crystal  space group  case  method  surface energy γ [J/m^2]
GdHCl2  P21/m  (10-1) surface  r2SCAN+rVV10  0.3